{"compound": "4H-SiC", "space_group": "P63mc", "system": "Al on Si's site next to interstitial F, 4H polytype, charge -1, spin 1/2, on the hexagonal site of Si, about C1 symmetry, nucleus: C with 3 Si at 1.83 to 1.90 Å, with the most spin", "method": "r²SCAN on HSE06 geometries", "remark": "this charge is never the stable one", "integrated spin magnetization in the atom's Voronoi volume [electrons]": 0.606}